Calculated properties

* tetragonal TiNb<sub>3</sub>Ni<sub>4</sub> (#107): TM (remark: doubtful: it includes the strain energy of another functional's geometry) TiNi–NbNi mixing energy (P4/nmm endmembers as reference) -32.07 meV per atom